Computed values

the reaction SiHCl3* → SiHCl2* + Cl* on Si-terminated tetragonal MoSi2(112) precovered with 2.4 (CH3)3CN per nm², 1.65 nm² cell | harmonic transition-state theory on RPBE//rev-vdW-DF2 (remark: the layer rearranges into a higher form than its reference, and a lower one may exist; the barrier may be too low, as DFT didn't follow the whole path) | base-10 logarithm of the per-site reverse rate constant in s⁻¹ at 300 °C and unit coverages: -8.2
Si(100)-(2×1), with one OH and one H on each dimer, and every OH on the same side of the row, N atom (in a molecule with no bond to the surface; bonded to 2 C; accepting an H bond from O) of intact adsorbed imidazole, coverage 0.85 per nm² | PBEsol ΔSCF on r2SCAN+rVV10 geometries (remark: not checked against measurements; the surface is metastable, as it has a lower form) | core-level N 1s binding-energy shift (relative to N bonded to 2 C in gaseous imidazole): -0.16 eV
amorphous In-Ga mixed oxide with a molar In-to-Ga ratio of 2:1, O atom (bonded to 1 In and 2 Ga; 3.64 Å from the defect) at interstitial H (charge -1; as H on metal; nearest metals In at 1.8 Å, In at 2.0 Å, Ga at 2.4 Å, Ga at 3.3 Å and Ga at 3.6 Å) | LAK on r2SCAN geometries (remark: such values missed their lab check; a learned potential made the glass; usually not the lowest form at this charge) | ¹⁷O quadrupolar coupling constant C_Q: 2.63 MHz
GaP in F-43m, N on P's site at the coherent twin boundary on (111), a rotation twin, charge 0 | r2SCAN (VASP) | defect relaxation volume away from the fault, in the bulk-like region: -21.8 Å3